When the niobium tungsten sulfide Nb₃WS₈ (space group C2/m, #12) is calculated with MACE-MPA-0 (machine-learned potential) (remark: doubtful: it includes the strain energy of another functional's geometry), the ΔE_f is -0.87 eV/atom. We ran LDA on the magnesium zinc selenide MgZn₄Se₅ (space group R-3m, #166) and found that its mean atomic volume is 18.5 A^3/atom. When the palladium nickel telluride PdNiTe₄ (space group P2/m, #10) (shear strain of +4.5% between the [001] and [010] directions) is calculated with LDA, the DOS within ~0.2 eV of E_F is 0.460 states/eV per atom, the strain-induced change in total energy is 6.737 meV atom⁻¹ and the τ_shear is 2.095 GPa. When HfCuZn₂ intermetallic (space group F-43m, #216) is calculated with PBEsol, the Debye temperature Θ_D from the average sound velocity is 271.5 K. When Be₅Hf intermetallic (space group P6/mmm, #191) is calculated with PBEsol+SOC, the ΔE_f is -0.23 eV/atom. When MgGeN₂ (magnesium germanium nitride) (space group R-3m, #166) (biaxial ε_∥ = +3%, (10-10) plane) is calculated with PBEsol (remark: without LO-TO splitting), the top zone-centre optical mode is 636 cm-1. We ran MACE-MPA-0 (machine-learned potential) on the zirconium niobium aluminum carbide ZrNbAlC (space group P-3m1, #164) and found that its G_H is 84.06 GPa, its E_VRH is 209.7 GPa, its C11 is 241.8 GPa, its C12 is 85.88 GPa, its C13 is 83.47 GPa and its C33 is 254.2 GPa. We ran SevenNet-l3i5 (machine-learned potential) on the magnesium zinc telluride MgZnTe₂ (space group P-31m, #162) and found that its mean atomic volume is 25.6 A^3/atom. When Zr2ReRh (space group P4/mmm) is calculated with MACE-MPA-0 (machine-learned potential), the ΔE_f is -0.59 eV/atom. We ran HSE06 on TiPtCu intermetallic (space group P4/nmm, #129) and found that its mean atomic volume is 14.6 A^3/atom. We ran r2SCAN on the tantalum molybdenum nitride Ta₂MoN₃ (space group R32, #155) (uniaxial strain ε = +1% along [0001]) (remark: without LO-TO splitting) and found that its top zone-centre optical mode is 576 cm-1. When the strontium zirconium lead oxide Sr₂ZrPbO₆ (space group Pm, #6) is calculated with r2SCANh, the theoretical electronic band gap is 2.99 eV. We ran HSE12s on Ti₂Nb₂SeS (space group Imma, #74) and found that its DOS within ~0.4 eV of E_F is 0.466 states/eV per atom. When B20 PtAl (space group P2₁3, #198) (biaxial ε_∥ = +1.6%, (111) plane) is calculated with PBEsol+SOC, the DOS within ~0.2 eV of E_F is 0.215 states/eV per atom. When La3SbTe2 (space group Immm) is calculated with HSE06, the ΔE_f is -1.75 eV/atom. When HgGa₄Sb₄Te (space group R3m, #160) is calculated with r2SCAN+SOC, the theoretical electronic band gap is 0.00 eV. We ran HSE06 on Al₂PSb (space group P-4m2, #115) (biaxial ε_∥ = +1%, (110) plane) and found that its theoretical minimum direct energy gap is 1.205 eV. We ran r2SCAN+D3(BJ) on Ti4Nb4Se3S (space group I4mm) and found that its mean atomic volume is 17.9 A^3/atom. We ran MACE-MPA-0 (machine-learned potential) on Cu₂NiSiO₄ (space group P2/m, #10) (uniaxially strained by +1.6% along [001], zero transverse strain) and found that its lowest zone-center optical phonon frequency (negative if imaginary) is 96.13 cm-1. We ran HSE06 on the strontium calcium sulfide SrCa₃S₄ (space group P4/mmm, #123) and found that its theoretical electronic band gap is 3.43 eV. We ran PET-MAD-S 1.6 (machine-learned potential) on B3 beryllium telluride (uniaxially strained by +1% along [001], zero transverse strain) and found that its strain-induced change in total energy is 0.820 meV atom⁻¹ and its uniaxial stress (tension positive) is 1.026 GPa. We ran N12 on C (space group Fd-3m) (+2.25% shear strain between [001] and [110]) and found that its lowest zone-center optical phonon frequency (negative if imaginary) is 1266 cm-1, its mean electronic dielectric constant ε_∞ is 6.490 and its orientationally averaged refractive index in the long-wavelength limit is 2.547. When unstrained C (diamond, Fd-3m) is measured, the electronic permittivity is 5.66 and the refractive index is 2.417 (visible light). We ran HSE06 on BaIrNiCu intermetallic (space group R3m, #160) and found that its B_0 is 84 GPa. We ran HSE06 on V₃Ag₂ intermetallic (space group I4/mmm, #139) and found that its lowest zone-center optical phonon frequency (negative if imaginary) is 77.48 cm-1. When the barium strontium zinc oxide Ba₂SrZn₃O₆ (space group C2, #5) is calculated with r2SCAN, the ΔE_f is -2.27 eV/atom. When TiSi3O8 (space group P2/m) is calculated with PET-OMAD-S (machine-learned potential) (remark: without LO-TO splitting), the top zone-centre optical mode is 914 cm-1. We ran PBEsol on Al₄P₃As (space group I-42m, #121) (uniaxial strain ε = +2.4% along [001]) and found that its mean atomic volume is 21.2 A^3/atom. We ran r2SCAN on InAsS₄ (space group I-4, #82) and found that its ΔE_f is -0.34 eV/atom. We ran r2SCAN on La3Mg2Ga (space group P-3m1) and found that its C33 is 89.89 GPa, its C44 is 19.96 GPa, its Hill-averaged Poisson ratio is 0.254, its longitudinal sound velocity v_l (polycrystalline) is 3.759 km s⁻¹, its transverse sound velocity v_t of the polycrystalline aggregate is 2.159 km s⁻¹ and its Debye temperature Θ_D from the average sound velocity is 231.0 K. When the barium silver copper arsenide BaAgCuAs₂ (space group I-4m2, #119) is calculated with PBEsol, the ρλ along the c-axis is 21.41 10⁻¹⁶ Ω m². When the zirconium rhenium silicide ZrReSi (space group P-62m, #189) is calculated with HSE12s, the theoretical electronic band gap is 0.00 eV. We ran LDA on Ag2SrI4 (space group C2/m) and found that its theoretical electronic band gap is 1.91 eV.